Simulation summary

HoS<sub>2</sub>H (P2<sub>1</sub>/m) / r²SCAN / density: 5.09 g/cm³ / energy above competing phases: 11 meV/atom
Tl5As (C2/m) / r²SCAN / density: 10.39 g/cm³ / energy above competing phases: 33 meV/atom / states at Fermi level: 0.34 per eV per atom